formula; symmetry; system; theory; remark; result
MgP2H10O10; P-1; Te substituting for P, 1 in 4; r2SCAN+D3(BJ); -; "total magnetic moment per cell 1 Bohr magnetons; maximum local spin moment 0.102 Bohr magnetons"
B20 RuGe; P213; Ir substituting for Ru, 1 in 16; AM05; -; computed electronic gap between occupied and empty levels 0.000 eV
(001)-oriented ZrKF5 surface; Immm, No. 71; 13.7 Å slab; DFT-PBEsol; -; computed minimum vertical band gap 5.913 eV
Zr3Ir2PdAl3; P-62m; -; PET-OMat-S (machine-learned potential); -; E_form -0.9 eV atom⁻¹
(0001)-oriented InPt3 surface; P63/mmc, No. 194; 4.6 Å slab; r2SCAN+rVV10; -; E_vac − EF 5.1 eV
AlGa2In3N6; P2, No. 3; P dopant on a N site (PN) (next to 2 Ga and 2 In), 1 out of 12; M06-2X; -; "computed widest band gap in the vicinity of the Fermi level 4.325 eV; computed electronic gap between occupied and empty levels 4.325 eV"
RhPd3Y2Ge4; P-4m2, No. 115; neutral vacancy on the Pd sublattice (VPd) (5-fold site), 40 atoms per supercell, pure elements as reference; DFT-HSE06; doubtful: it includes the strain energy of another functional's geometry; formation enthalpy 1.8 eV
Ga2Zn2Au7; Imm2, No. 44; -; DFT-PBEsol; -; mean atomic volume 16 Å³/atom